HSE06 on r2SCAN+rVV10 geometries predicts that a slab model of the orthorhombic Pca21 HfO$_{2}$ (001) surface (free-standing, 4 cation layers) (polar axis c, with 2 H2O taken up on each face and 1 × (H⁺ taken off on the positive face and H⁺ added on the negative face) per 26 Å² cell) (remark: not checked against measurements; sensitive to the arrangement of H) has a vacuum level at the polarization's positive face minus that at its negative face of 0.64 eV.
LDA on r2SCAN+rVV10 geometries gives a slab model of the orthorhombic Pca21 Hf$_{0.5}$Zr$_{0.5}$O$_{2}$ (001) surface (free-standing, 6 cation layers) (polar axis c, Hf and Zr in alternate planes, with 1 × (Cl⁻ added on the positive face and H⁺ added on the negative face) per 26 Å² cell) (remark: not checked against measurements; sensitive to the arrangement of H) a vacuum level at the polarization's positive face minus that at its negative face of 0.38 eV.